Calculated properties

ωB97M-V/C-PCM//B3LYP-D4 run on Si–N bond cleavage by aqueous HF2⁻ in the silicon nitride cluster model Si(OH)3-NHSiH3, no extra explicit H2O, [etchant] = 1 M, associative mechanism (remark: this method missed its lab check; with so few waters the separated reactants lie too high, so the etchant seems too reactive) finished: Gibbs energy of the product complex relative to the separated reactants (25 °C) = -39.1 kJ/mol
LC-ωPBE-D3(BJ)/SMD//B3LYP-D4 run on Si–Si bond cleavage in the silicon cluster model SiH3-SiH3 by OH⁻ in aqueous solution, 1 M etchant, 4 more waters treated explicitly, associative channel (remark: this method missed its lab check) finished: Gibbs energy of the product complex relative to the separated reactants (25 °C) = -70.1 kJ/mol